First-principles data

According to RPA@r²SCAN, tetragonal HgHF (P4/nmm) has a ΔE_f of -0.3 eV/atom. According to DFT (r2SCAN), rhombohedral Li4Zn3 (R-3m) (R-3m before relaxation) has a ΔE_f of -0.2 eV/atom. At the PET-OMat-S (machine-learned potential) level, tetragonal Sr2Pt3LiSb4 (P-4m2) shows a ΔE_f of -0.8 eV/atom. According to DFT (r2SCAN), PuGa3 (Pm-3m) has a ΔE_f of -0.5 eV/atom. According to MACE-MPA-0 (machine-learned potential), orthorhombic Ni3Rh3Al2 (Pmmm) has a ΔE_f of -0.5 eV/atom. According to vdW-DF2, KInBiH (P3m1) has a ΔE_f of -0.3 eV/atom. At the hybrid DFT (HSE06) level, tetragonal MgMnZn (P4/nmm) (remark: doubtful: a missing or small moment may come from starting with too little spin, or none) shows a ΔE_f of 0.7 eV/atom. At the MS0 level, tetragonal Sr2MnMoO6 (I4/m) (remark: doubtful: it includes the strain energy of another functional's geometry) shows a ΔE_f of -2.6 eV/atom. At the hybrid DFT (HSE06) level, Co3Ag4Cu5 (P3m1) shows a ΔE_f of 0.1 eV/atom. According to SOGGA, hexagonal CaCuBi (P63/mmc) has a ΔE_f of -0.5 eV/atom. At the DFT (PBEsol) level, tetragonal Nb2VPt (P42/mmc) (FM ordering) shows a ΔE_f of -0.4 eV/atom. At the DFT (PBEsol) level, trigonal ZrTi2Pt3Si3 (P3m1) shows a ΔE_f of -1.0 eV/atom. According to AM05, cubic K2ZrPoO6 (Fm-3m) has a ΔE_f of -1.8 eV/atom. According to DFT (PBEsol), tetragonal Ta2VPd9 (P4/mmm) has a ΔE_f of -0.4 eV/atom. At the hybrid DFT (HSE06) level, trigonal AgSnSb (P3m1) (remark: doubtful: it includes the strain energy of another functional's geometry) shows a ΔE_f of 0.1 eV/atom. According to DFT (LDA), tetragonal NiZnAs (P4/nmm) (remark: doubtful: it includes the strain energy of another functional's geometry) has a ΔE_f of -0.2 eV/atom.